Simulation summary

We ran r2SCAN on an O atom (bonded to 4 Zn; 3.64 Å from the defect) at interstitial H (charge +1; as a hydroxyl; nearest metals Zn at 2.3 Å, Zn at 2.5 Å, In at 2.5 Å, In at 2.6 Å and In at 2.8 Å) in amorphous-phase InGaZnO4 (remark: such values missed their lab check; a learned potential made the glass) and found that its C_Q (e²qQ/h) of ¹⁷O is -2.67 MHz and its electric field gradient asymmetry parameter is 0.56.